Q: What does CCSD(T)//ωB97X-D3(BJ) give for the ligand redistribution MoO2Cl2(g) + BBr3(g) → MoO2BrCl(g) + BBr2Cl(g) (remark: not checked against measurements)?
A: The reaction enthalpy at 298 K is -15.7 kJ/mol.